First-principles data

| Compound | Space group | System | Theory | Remark | Principal component of A(¹⁷O) with the smallest absolute value [MHz] | Oxygen-17 hyperfine interaction tensor eigenvalue with the middle absolute value [MHz] | ¹⁷O principal hyperfine coupling constant (largest in magnitude) [MHz] | Core-polarization contribution to the ¹⁷O isotropic hyperfine coupling constant [MHz] |
|---|---|---|---|---|---|---|---|---|
| monoclinic hafnium dioxide | - | iron atom occupying a hafnium lattice site (Fe_Hf), charge 0, spin 2, about C1 symmetry, nucleus: O with 1 Fe at 2.02 Å and 2 Hf at 2.06 to 2.12 Å, 2.02 Å from the atom with the most spin | HSE06 | the ground state is unsure | -14.1 | -16.9 | -27.6 | 5.29 |
| alpha-quartz silicon dioxide | P3_221 | interstitial hydrogen atom paired with an aluminum atom occupying a silicon lattice site (H_i–Al_Si), charge -1, spin 1/2, about C1 symmetry, nucleus: O with 1 Si at 1.57 Å and 1 Al at 1.73 Å, 2.42 Å from the atom with the most spin | HSE06 | this charge is never the stable one | -5.43 | -5.49 | -22.2 | 4.23 |